Calculated properties

Compound, Symmetry, Theory, Electron density-of-states effective mass [mₑ], Smallest principal value of the conduction-band effective mass tensor [mₑ], Largest principal value of the conduction-band effective mass tensor [mₑ], Splitting between the lowest and next conduction bands at the conduction band minimum [eV], Hole DOS mass [mₑ], mh* along the lightest direction [mₑ]
chromium sesquiselenide, "R-3c, no. 167", r²SCAN+rVV10, 2.76, 0.91, 1.86, 0.36, 0.22, 0.30